DFT-HSE06 predicts that ordered Cs0.8K0.2Au (110) [P4/mmm, #123] (11.7 Å film) has a conduction band minimum below the vacuum level of 2.2 eV.

DFT-HSE06 gives MoTiV2O8 (010) [Immm, #71] (9.8 Å film) a work function φ of 5.2 eV.

DFT-HSE06 gives substitutional Sn on the Ga site in AlGaPdRu [F-43m, #216] (1 in 8) (remark: doubtful: it includes the strain energy of another functional's geometry) a substitutional energy of 1.4 eV.

DFT-r2SCAN predicts that AlTi8Sb2 (100) [C2/m, #12] (13.3 Å film) (remark: doubtful: it includes the strain energy of another functional's geometry) has a surface energy of 1.3 J m⁻².